DFT results

The V_Cu× defect (next to 4 Ag, 6 Cu and 2 Ni) in NiAgCu6 in Pm (32-atom cell, chemical potentials of the pure elements) was studied in r²SCAN, where its defect formation energy equals 0.76 eV. Within rSCAN, the V_Si× defect (10-fold site) in ZrTiPt2Si2 in R3m (24-atom cell, chemical potentials of the pure elements) (remark: doubtful: it includes the strain energy of another functional's geometry) is found to have a defect formation energy of 3.75 eV. Within SevenNet-l3i5 (machine-learned potential), the V_Al× defect in Al2BiSbO8 in Cmmm (24-atom cell, chemical potentials of the pure elements) is found to have a defect formation energy of 12.30 eV. Within r²SCAN, a neutral Ca-on-Au antisite in CaMg2Au2 in P4/mmm (30-atom cell, from the pure elements) is found to have a defect formation energy of 2.07 eV.